Formula & Space group & Method & Result \\
\hline
orthorhombic Na₃Gd(CO₃)₃ & Ama2 & r2SCAN & hole effective mass along a 1.7 m_0; hole effective mass along [001] 5.1 m_0; hole mass along the b-axis 7.1 m_0 \\
monoclinic K₃LaEr₂S₆ & C2/m & r2SCAN+rVV10 & hole mass along the b-axis 0.76 m_0; hole effective mass along a 0.76 m_0; effective hole mass along the ab-plane normal 3.9 m_0 \\
rhombohedral LaZn₃As₃ & R-3 & r2SCAN & valence-band hole effective mass within the ab plane 0.36 m_0; hole effective mass along [001] 0.73 m_0 \\
orthorhombic Y₃BiO₆ & Cmc2₁ & r2SCAN & hole effective mass along [001] 1.0 m_0; hole mass along the b-axis 2.6 m_0; hole effective mass along a 4.0 m_0 \\
CsNa2TaO4 & I-42m & r2SCAN & valence-band hole effective mass within the ab plane 2.3 m_0; hole effective mass along [001] 4.7 m_0 \\
tetragonal AlTiVO₆ & P4₂nm & r2SCAN & valence-band hole effective mass within the ab plane 1.8 m_0; hole effective mass along [001] 3.1 m_0 \\
monoclinic CsNaGe₂ & P2₁/c & r2SCAN & hole effective mass at 10° from the normal to the ab plane 0.67 m_0; hole mass along the b-axis 3.8 m_0; hole effective mass at 10° from the a axis 5.5 m_0 \\
orthorhombic SrPa₂N₄ & Cmcm & r2SCAN & hole effective mass along [001] 0.56 m_0; hole effective mass along a 3.1 m_0; hole mass along the b-axis 4.8 m_0 \\
triclinic MoO₃Cl & P1 & r2SCAN+rVV10 & hole effective mass along a 0.78 m_0; hole mass along the b-axis 1.3 m_0 \\
MgIn2O4 & Cm & r2SCAN & hole effective mass along a 2.8 m_0; hole mass along the b-axis 5.5 m_0 \\
triclinic Rb₄PdP₂S₈ & P-1 & r2SCAN+rVV10 & hole mass 25° off [11−1] 1.8 m_0; hole mass 18° off [011] 3.2 m_0; hole effective mass at 23° from the a axis 8.4 m_0 \\
Cu2CoBr4 & I-42m & r2SCAN+U+rVV10 & valence-band hole effective mass within the ab plane 3.9 m_0; hole effective mass along [001] 8.2 m_0 \\
monoclinic Tl₂PaU₂Se₆ & C2/m & r2SCAN+rVV10 & hole effective mass along a 8.2 m_0; hole mass along the b-axis 11 m_0 \\
triclinic C₁₅H₆BrNO₃ & P-1 & r2SCAN+rVV10 & hole effective mass at 6° from the a axis 1.3 m_0; effective mass of holes at 12° to the ac-plane normal 4.4 m_0; hole effective mass at 8° from the normal to the ab plane 9.1 m_0 \\
hexagonal Na₂TcH₉ & P-62m & r2SCAN & valence-band hole effective mass within the ab plane 8.2 m_0; hole effective mass along [001] 1.8 m_0 \\
monoclinic K₂CuPt₂O₆ & C2/m & r2SCAN & hole mass along the b-axis 21 m_0 \\
Na3Sm2YS6 & C2/m & r2SCAN & hole effective mass at 9° from the normal to the ab plane 1.3 m_0; hole mass mh (⊥ to that direction) 1.3 m_0 \\
triclinic manganic carbonate & P1 & r2SCAN+U & effective mass of holes at 16° to the c-axis 14 m_0 \\
monoclinic Tl₃Tb₂HoTe₆ & C2/m & r2SCAN+rVV10 & effective hole mass along the ab-plane normal 0.16 m_0; hole effective mass along a 0.27 m_0; hole mass along the b-axis 0.27 m_0 \\
monoclinic RbAcSiO₄ & P2₁/m & r2SCAN & hole mass along the b-axis 2.0 m_0; hole mass 12° off [101] 6.8 m_0; hole mass 2° off [10−1] 20 m_0 \\
C20H22CdN8O6 & P-1 & r2SCAN+rVV10 & hole mass 14° off [110] 4.2 m_0; hole mass 24° off [1−1−1] 9.8 m_0; hole mass 13° off [1−11] 30 m_0 \\
Zr2Ir2BiAs & Pm & r2SCAN & hole mass along the b-axis 0.36 m_0; hole effective mass at 18° from the normal to the bc plane 0.57 m_0; effective mass of holes at 18° to the c-axis 1.1 m_0 \\
monoclinic K₃Bi₂CrSe₆ & C2/m & r2SCAN+rVV10 & hole mass along the b-axis 0.81 m_0; hole effective mass along a 1.2 m_0 \\
orthorhombic RbK₂PtO₂ & Pnnm & r2SCAN & hole mass along the b-axis 9.0 m_0; hole effective mass along a 11 m_0; hole effective mass along [001] 11 m_0 \\